DFT results

r²SCAN+rVV10 gives a-Ge₂₈Sb₁₇Se₅₅ (remark: a learned potential made the glass) a mass density (ρ) of 4.881 g/cm3, a Young's modulus of 22.9 GPa, a mean coordination number of 2.75, a mean nearest-neighbour bond distance of 2.530 Å and a formation energy per atom (E_form) of -0.151 eV per atom. r²SCAN with HSE06's shift gives a-In₀.₃₅Sn₀.₃Al₀.₂Ga₀.₁₅O₁.₆₅ (remark: a learned potential made the glass) a refractive index at 633 nm of 1.983. r²SCAN+rVV10 gives amorphous Si46H27C14N13 at 2.032 g/cm³ (remark: a learned potential made the glass) a Young's modulus of 87.8 GPa, a mean nearest-neighbour bond distance of 1.999 Å, a formation energy per atom (E_form) of -0.134 eV per atom and a hydrostatic stress (compression positive) of -1.3 GPa. r²SCAN with HSE06's shift predicts that a-Mg₀.₅Y₀.₃₅Hf₀.₁₅O₁.₃₂₅ (remark: a learned potential made the glass) has a calculated Tauc optical gap of 5.19 eV and a refractive index at 633 nm of 1.898. r²SCAN+rVV10 predicts that a-Hf₀.₇₃Sc₀.₁₈Si₀.₀₉O₁.₉₁ (remark: a learned potential made the glass) has a mass density (ρ) of 8.002 g/cm3, a Young's modulus of 135 GPa, a mean coordination of the cations of 6.09, a mean nearest-neighbour bond distance of 2.079 Å and a formation energy per atom (E_form) of -3.67 eV per atom. r²SCAN with HSE06's shift predicts that a-Ge₃₄Se₁₃Te₅₃ (remark: a learned potential made the glass; this method failed a lab check: Tauc gap, between like materials) has a calculated Tauc optical gap of 0.584 eV. DFT-r2SCAN predicts that a-Si₀.₉₂Al₀.₀₈OxNy (N/(N+O) = 0.82) (remark: a learned potential made the glass) has a static dielectric constant of 8.23. r²SCAN with HSE06's shift predicts that a-As₂₆Ge₁₆Se₅₈ (remark: a learned potential made the glass; this method failed a lab check: Tauc gap, between like materials) has a calculated Tauc optical gap of 1.65 eV.